Computed values

| compound | symmetry | system | theory | remark | result |
|---|---|---|---|---|---|
| a C dangling bond (backed by three C, a C on a Si site of the top layer) with added O near the interface of SiO2 on the polar faces of 4H-SiC (model 4) | - | 1.1 Å into the 4H-SiC from interface 1, the Si face, (0001), of 4H-SiC against SiO2 | HSE06 hybrid DFT | one site in one model; the defect moves or rebonds away from this site | total spin magnetic moment (q = 0) 1 μB; O–C bond length, the shortest bond of the O atom, in charge state 0 1.206 Å; intrinsic atomic orbital (IAO) partial charge of O in charge state 0 -0.41 e; maximum on-site spin moment from Hirshfeld partitioning, on C, charge state 0 0.57 μB |
| tetragonal Ti2CN | #141 | Ge_i migration, atomically ordered alloy | RPBE on r2SCAN geometries | not checked against measurements | migration barrier E_m (∥ [100]) 2.00 eV; migration barrier within the (001) plane 2.86 eV; 3D migration barrier 3.01 eV; solution energy at the highest saddle point, relative to bulk Ge 10.39 eV; energy of the true interstitial relative to the lowest-energy configuration, in which it occupies a host site 1.29 eV; migration barrier for purely interstitial diffusion, without occupying a host lattice site 0.72 eV |
| a shorted capacitor of wurtzite GaN (0001) between RuO2-ended SrRuO3(001) electrodes | - | 8 cation planes thick, cubic perovskite SrRuO3 strained to fit the film, single domain, at the interface that the polarization points away from | r2SCAN+rVV10 | not checked against measurements; an electrode reconstructed; an interface reacted | film–electrode spacing, measured from the outermost cations to the first electrode plane 2.66 Å; Δz_buckling (first electrode layer) 2.98 Å; total Bader charge in the interface-side half of the electrode slab -0.03 e/nm²; average Bader charge of the film's outermost N atoms -1.27 e; maximum height of the film's N atoms above its outermost cation plane 1.76 Å |
| amorphous In-Zn oxide (In:Zn = 5:1) | - | O atom (of a hydroxyl; neighbours Zn at 2.02 Å (which has 4 O), In at 2.19 Å (5 O), In at 2.35 Å (6 O); H at 0.988 Å; 0.99 Å from the defect) at two interstitial H from a split H2 (charge 0; as one H on metal and a hydroxyl; the metals nearest to either H are In at 1.8 Å, Zn at 2.3 Å, In at 2.6 Å, In at 2.8 Å and In at 3.2 Å) | LAK ΔSCF on r2SCAN geometries | a learned potential made the glass | O 1s XPS binding energy shift vs. the mean over O atoms in the defect-free film 1.16 eV |
| V_O–H pair near the amorphous HfO2/1L WS2 heterointerface | - | 1.1 Å deep in a-HfO2, measured from interface 1 | r2SCAN+rVV10 | one site in one model; the defect moves or rebonds away from this site; a lower structure may be missing; the passivant doesn't stay bonded at the defect; includes a wider rearrangement of the stack; not checked against measurements | H binding energy vs. the free atom, positive when bound, E_F at the 1L-WS2 VBM 3.88 eV; E_b (>0 bound, free H atom reference) at midgap E_F in ML WS2 3.03 eV |
| gallium monoarsenide | #216 | ordered substitutional alloy with Sn occupying 1/8 of the Ga sites, neutral Ga7SnAs8 supercell, space group F-43m, uniaxial tension along [111], all other stress components relaxed | r2SCAN meta-GGA | - | volume change at 15% tensile strain 9.7 %; volume change at 16.4% tensile strain 11.0 %; volume change at 17.5% tensile strain 11.9 %; volume change at 18.1% tensile strain 12.5 %; volume change at 18.8% tensile strain 13.1 %; volume change at 20% tensile strain 14.2 % |
| amorphous ternary oxide containing gallium and zinc in a mole ratio of 1 to 2 | - | Zn atom (neighbours O at 1.96, 2.01 and 2.05 Å; H at 1.70 Å; nearest metal Zn at 2.90 Å; 1.7 Å from the defect) at an O vacancy holding two H (charge 0; as two H on metals; the missing O was bonded to 4 Zn; nearest metals Zn at 1.6 Å, Zn at 1.8 Å, Zn at 2.3 Å, Zn at 2.6 Å and Zn at 3.4 Å) | HSE06 ΔSCF on r2SCAN geometries | not checked against measurements; a learned potential made the glass | Zn 2p XPS binding energy shift vs. the mean over Zn atoms in the defect-free film 0.38 eV |
| tetragonal Ru2Al3 | #139 | argon interstitial, energetically preferred site, Ar surrounded by 2 Al and 4 Ru, off-site Al host atoms, with respect to gas-phase Ar | r2SCAN+rVV10 on rescaled r2SCAN geometries | not checked against measurements; the small cell strains the interstitial, raising its energy | heat of solution without zero-point correction 11.01 eV; solution energy E_sol with r²SCAN ZPE 11.05 eV |